Relaxed structures from a DFT study of a recoiling S atom in MoS2; 2H polytype, bonded to 3 Mo, 150-atom cell at 0 K, at r2SCAN+rVV10's lattice, 65° from pointing at a bonded neighbour, on a line that passes 1.4 Å from the Mo atom 3.7 Å ahead

They can include metastable forms, forms that only their symmetry keeps from distorting, and reference structures, such as a clean host or a free molecule. Many lattices were held, and may come from another functional. Learned potentials proposed many of the starting structures, and made any amorphous part.

A supercell after a recoil (50 Mo and 100 S atoms), relaxed in r2SCAN:
150
Lattice="6.3464 5.4961 -12.4355 1.5866 8.2442 12.4355 15.8659 0 0" pbc="T T T"
S 7.949 6.389 -11.005
S 11.246 6.39 -11.004
S 14.398 6.432 -10.897
S 17.532 6.445 -10.861
S 20.664 6.433 -10.896
Mo 9.596 7.299 -9.556
Mo 8.002 4.621 -9.368
Mo 11.194 4.62 -9.37
Mo 12.771 7.371 -9.411
Mo 22.291 7.373 -9.414
Mo 14.359 4.622 -9.321
Mo 17.531 4.625 -9.296
Mo 20.703 4.625 -9.316
Mo 15.947 7.372 -9.32
Mo 19.116 7.373 -9.319
S 8.052 6.498 -7.888
S 11.142 6.494 -7.888
S 6.441 3.727 -7.771
S 9.599 3.737 -7.796
S 12.756 3.723 -7.776
S 15.935 3.705 -7.753
S 14.32 6.477 -7.796
S 17.531 6.466 -7.753
S 20.745 6.483 -7.795
S 19.124 3.708 -7.749
S 9.678 9.256 -6.376
S 17.535 4.624 -4.655
S 14.34 4.632 -4.643
S 4.885 4.697 -4.6
S 7.965 4.712 -4.563
S 11.16 4.652 -4.605
S 12.727 7.39 -4.564
S 15.938 7.377 -4.627
S 19.206 7.373 -4.598
S 20.759 10.028 -4.554
S 14.33 10.103 -4.573
S 17.55 10.095 -4.608
S 9.496 7.345 -4.434
S 7.937 10.039 -4.426
S 11.201 10.121 -4.413
Mo 3.252 3.715 -3.092
Mo 9.586 3.713 -3.058
Mo 12.761 3.699 -3.086
Mo 15.938 3.7 -3.106
Mo 14.352 6.448 -3.065
Mo 17.54 6.448 -3.09
Mo 15.95 9.195 -3.057
Mo 6.418 3.731 -3.041
Mo 11.168 6.439 -2.988
Mo 4.884 6.479 -2.995
Mo 12.785 9.188 -2.958
Mo 19.136 9.179 -3.033
Mo 7.953 6.457 -2.914
Mo 6.398 9.148 -2.904
Mo 9.563 9.178 -2.9
S 17.52 4.615 -1.555
S 3.244 1.89 -1.532
S 6.428 1.873 -1.52
S 9.599 1.863 -1.53
S 12.761 1.867 -1.54
S 15.929 1.882 -1.541
S 4.811 4.629 -1.501
S 8.013 4.596 -1.453
S 11.188 4.579 -1.497
S 14.359 4.602 -1.541
S 12.792 7.327 -1.454
S 19.11 7.337 -1.496
S 15.956 7.35 -1.527
S 14.399 10.122 -1.467
S 17.533 10.117 -1.51
S 6.39 7.345 -1.384
S 9.584 7.315 -1.376
S 7.963 10.127 -1.371
S 11.199 10.121 -1.388
S 20.678 10.127 -1.441
S 3.247 3.706 1.343
S 6.516 3.683 1.428
S 15.854 3.687 1.426
S 4.862 6.549 1.435
S 17.505 6.545 1.432
S 8.038 6.471 1.543
S 14.332 6.471 1.538
S 19.119 9.25 1.545
S 11.185 11.921 1.541
S 9.63 3.697 1.552
S 12.742 3.699 1.551
S 11.186 6.457 1.576
S 6.431 9.237 1.561
S 9.601 9.203 1.58
S 12.771 9.202 1.575
S 15.94 9.233 1.553
S 7.987 11.932 1.559
S 14.382 11.93 1.551
S 17.542 11.956 1.576
S 20.696 11.957 1.58
Mo 4.901 4.66 2.868
Mo 17.466 4.66 2.877
Mo 19.116 7.371 3.029
Mo 8.02 4.617 3.065
Mo 11.185 4.623 3.122
Mo 14.35 4.617 3.064
Mo 6.424 7.382 3.07
Mo 9.599 7.372 3.124
Mo 12.771 7.372 3.121
Mo 15.945 7.382 3.066
Mo 8.011 10.122 3.128
Mo 11.186 10.119 3.123
Mo 14.359 10.12 3.121
Mo 17.53 10.122 3.118
Mo 20.705 10.123 3.123
S 3.252 3.709 4.195
S 6.368 3.727 4.541
S 15.999 3.724 4.545
S 4.827 6.394 4.545
S 17.541 6.397 4.548
S 7.988 6.44 4.641
S 14.381 6.44 4.638
S 19.116 9.159 4.644
S 9.577 3.714 4.661
S 12.793 3.714 4.661
S 11.185 6.453 4.68
S 6.42 9.183 4.666
S 9.598 9.205 4.683
S 12.774 9.205 4.679
S 15.949 9.184 4.661
S 12.783 7.341 7.807
S 15.96 7.327 7.837
S 9.584 7.357 7.818
S 4.839 10.107 7.806
S 8.002 10.142 7.821
S 11.169 10.135 7.802
S 14.351 10.109 7.791
S 17.53 10.093 7.794
S 3.247 7.314 7.873
S 6.401 7.347 7.86
Mo 12.765 9.195 9.344
Mo 11.188 6.446 9.361
Mo 14.36 6.433 9.386
Mo 8.012 6.45 9.397
Mo 3.245 9.195 9.37
Mo 6.423 9.206 9.373
Mo 9.595 9.204 9.356
Mo 15.935 9.192 9.352
Mo 1.646 6.442 9.453
Mo 4.837 6.465 9.475
S 9.614 7.378 10.918
S 12.764 7.375 10.911
S 15.912 7.391 10.945
S 3.231 7.402 10.98
S 6.452 7.398 10.963
